Simulation summary

Formula & Symmetry & System & Theory & Remark & Result \\
\hline
elemental silicon & - & tin–tellurium complex (Sn$_{\mathrm{Si}}$–Te$_{\mathrm{Si}}$), charge +1, spin 1/2, about C3v symmetry, nucleus: Te with 3 Si at 2.62 to 2.63 Å and 1 Sn at 2.83 Å, part of the defect, 2.62 Å from the atom with the most spin & r2SCAN on HSE06 geometries & probably depends on the cell's size & spin density integrated over the atom's Voronoi cell 0.013 electrons \\
monoclinic hafnium dioxide & P2$_1$/c, no. 14 & magnesium–yttrium complex (Mg$_{\mathrm{Hf}}$–Y$_{\mathrm{Hf}}$), charge 0, spin 1/2, about C1 symmetry, nucleus: Mg with 6 O at 1.98 to 2.30 Å, part of the defect, 2.3 Å from the atom with the most spin & hybrid DFT (HSE06) & - & spin density integrated over the atom's Voronoi cell 0.001 electrons \\
alpha-quartz silicon dioxide & P3$_2$21, no. 154 & tin–sodium complex (Sn$_{\mathrm{Si}}$–Na$_{\mathrm{i}}$), charge 0, spin 1/2, about C1 symmetry, nucleus: Si with 4 O at 1.60 to 1.63 Å, 3.11 Å from the atom with the most spin & PBEsol on HSE06 geometries & - & spin density integrated over the atom's Voronoi cell 0.002 electrons \\
gallium(III) phosphide & - & tantalum atom occupying a gallium lattice site (Ta$_{\mathrm{Ga}}$), charge 0, spin 1, about Td symmetry, nucleus: P with 3 Ga at 2.37 Å and 1 Ta at 2.42 Å, 2.42 Å from the atom with the most spin, mean of 4 alike & r2SCAN on HSE06 geometries & - & spin density integrated over the atom's Voronoi cell 0.044 electrons \\
4H-carborundum & P6$_3$mc, no. 186 & ruthenium atom occupying a silicon lattice site (Ru$_{\mathrm{Si}}$), 4H polytype, charge +1, spin 1/2, on the hexagonal site of Si, about C1 symmetry, nucleus: Si with 4 C at 1.88 to 1.90 Å, 3.12 Å from the atom with the most spin & DD-PBE0 on HSE06 geometries & sensitive to the k-mesh & spin density integrated over the atom's Voronoi cell 0.015 electrons \\
zinc-blende GaAs & F-43m & N on As's site next to S on As's site, charge 0, spin 1/2, about Cs symmetry, nucleus: Ga with 1 N at 2.08 Å, 2 As at 2.55 Å and 1 S at 2.72 Å, with the most spin & hybrid DFT (HSE06) & this charge is never the stable one; probably depends on the cell's size & spin density integrated over the atom's Voronoi cell 0.228 electrons; s-projected spin magnetization within the atom's PAW sphere 0.154 electrons; PAW-sphere p spin population of the atom 0.040 electrons; d-orbital spin population in the atom's PAW sphere 0.008 electrons \\
ZrSiO4 & I41/amd & N on O's site next to Y on Zr's site, charge 0, spin 1, about Cs symmetry, nucleus: Si with 3 O at 1.58 to 1.60 Å and 1 N at 1.78 Å, 1.78 Å from the atom with the most spin & PBEsol on HSE06 geometries & - & spin density integrated over the atom's Voronoi cell 0.002 electrons \\
ordered Hf$_{0.5}$Zr$_{0.5}$O$_2$ & Pc, no. 7 & magnesium–tantalum complex (Mg$_{\mathrm{Hf}}$–Ta$_{\mathrm{Hf}}$), polar orthorhombic phase, Hf and Zr in alternate (001) planes, charge -2, spin 1/2, about C1 symmetry, nucleus: Mg with 6 O at 2.07 to 2.30 Å, part of the defect, 3.59 Å from the atom with the most spin & r2SCAN on HSE06 geometries & - & spin density integrated over the atom's Voronoi cell 0.000 electrons \\
aluminium nitride & - & platinum atom occupying an aluminum lattice site (Pt$_{\mathrm{Al}}$), charge +2, spin 1/2, about Cs symmetry, nucleus: Pt with 4 N at 1.97 to 2.03 Å, part of the defect and with the most spin & r2SCAN on HSE06 geometries & - & spin density integrated over the atom's Voronoi cell 0.398 electrons \\
wurtzite GaN & P63mc & Ca on Ga's site next to Mn on Ga's site, charge -1, spin 2, about Cs symmetry, nucleus: Ga with 4 N at 1.91 to 1.97 Å, 3.22 Å from the atom with the most spin, mean of 2 alike & hybrid DFT (HSE06) & - & spin density integrated over the atom's Voronoi cell 0.013 electrons; s-projected spin magnetization within the atom's PAW sphere 0.005 electrons; PAW-sphere p spin population of the atom 0.010 electrons \\
monoclinic zirconium oxide & - & chlorine–scandium complex (Cl$_{\mathrm{O}}$–Sc$_{\mathrm{Zr}}$), charge -1, spin 1/2, on the O site with 3 Zr at a mean 2.09 Å, about C1 symmetry, nucleus: Zr with 7 O at 2.05 to 2.30 Å, 5.6 Å from the atom with the most spin & DD-PBE0 on HSE06 geometries & - & spin density integrated over the atom's Voronoi cell 0.006 electrons \\
β-Si3N4 & P63/m & Pd on Si's site, charge +1, spin 1/2, about Cs symmetry, nucleus: Si with 4 N at 1.72 to 1.73 Å, 3.15 Å from the atom with the most spin, mean of 2 alike & DD-PBE0 on HSE06 geometries & - & spin density integrated over the atom's Voronoi cell 0.005 electrons \\
hexagonal lanthanum(III) oxide & - & yttrium atom occupying a lanthanum lattice site (Y$_{\mathrm{La}}$), charge +1, spin 1/2, about C1 symmetry, nucleus: La with 7 O at 2.33 to 2.80 Å, 2.8 Å from the atom with the most spin & hybrid DFT (HSE06) & - & spin density integrated over the atom's Voronoi cell -0.005 electrons; PAW-sphere p spin population of the atom -0.001 electrons; d-orbital spin population in the atom's PAW sphere -0.002 electrons \\
hafnon (hafnium orthosilicate) & - & vanadium atom occupying a hafnium lattice site, charge 0, spin 1/2, about D2d symmetry, nucleus: V with 8 O at 2.05 to 2.17 Å, part of the defect and with the most spin & DD-PBE0 on HSE06 geometries & - & spin density integrated over the atom's Voronoi cell 1.052 electrons \\
cubic yttrium(III) oxide & - & chlorine atom occupying an oxygen lattice site (Cl$_{\mathrm{O}}$), charge -1, spin 1, about C1 symmetry, nucleus: Y with 6 O at 2.23 to 2.36 Å, 5.45 Å from the atom with the most spin & DD-PBE0 on HSE06 geometries & - & spin density integrated over the atom's Voronoi cell 0.119 electrons \\
diamond-cubic Ge & Fd-3m & Ga on Ge's site next to S on Ge's site, at the measured lattice, charge 0, spin 1/2, about C3v symmetry, nucleus: Ge with 4 Ge at 2.45 to 2.46 Å, 3.94 Å from the atom with the most spin, mean of 6 alike & DD-PBE0 on HSE06 geometries & the cell is far too small for this state; sensitive to the k-mesh & spin density integrated over the atom's Voronoi cell 0.015 electrons \\
rutile SnO2 & P42/mnm & Hg on Sn's site, charge 0, spin 1, about D2h symmetry, nucleus: Sn with 6 O at 2.05 to 2.07 Å, 3.75 Å from the atom with the most spin, mean of 4 alike & PBEsol on HSE06 geometries & - & spin density integrated over the atom's Voronoi cell 0.001 electrons \\
cubic diamond (carbon) & - & tin-vacancy complex (Sn$_{\mathrm{C}}$–V$_{\mathrm{C}}$), charge +1, spin 1/2, about C2h symmetry, nucleus: Sn with 6 C at 2.09 to 2.10 Å, part of the defect, 2.09 Å from the atom with the most spin & hybrid DFT (HSE06) & - & spin density integrated over the atom's Voronoi cell -0.003 electrons; s-projected spin magnetization within the atom's PAW sphere -0.022 electrons; PAW-sphere p spin population of the atom -0.049 electrons; d-orbital spin population in the atom's PAW sphere 0.121 electrons; atomic f spin population ρ$_f$ (PAW sphere) 0.005 electrons \\
orthorhombic disilicon dinitride oxide & Cmc2$_1$, no. 36 & nitrogen–nitrogen complex (N$_{\mathrm{O}}$–N$_{\mathrm{O}}$), charge -1, spin 1/2, about Cs symmetry, nucleus: Si with 4 N at 1.70 to 1.73 Å, 1.7 Å from the atom with the most spin, mean of 2 alike & DD-PBE0 on HSE06 geometries & this charge is never the stable one & spin density integrated over the atom's Voronoi cell 0.002 electrons \\
sapphire (aluminium oxide) & - & carbon–silicon complex (C$_{\mathrm{O}}$–Si$_{\mathrm{Al}}$), charge +2, spin 1/2, about C1 symmetry, nucleus: Si with 5 O at 1.78 to 1.92 Å and 1 C at 1.87 Å, part of the defect, 1.87 Å from the atom with the most spin & DD-PBE0 on HSE06 geometries & - & spin density integrated over the atom's Voronoi cell -0.002 electrons \\